DFT results

DFT-r2SCAN gives Ga-site Na at an a-type TED in GaN in P6_3mc (Burgers vector 1/3⟨11-20⟩, line along [0001], glide plane (1-100), core structure: 5/7 ring, one defect per 10.4 Å of line) a distance from Na to its nearest atom (in the bulk, charge -2) of 2.20 Å and a Löwdin charge of Na (in the bulk, charge -2) of 0.80 e.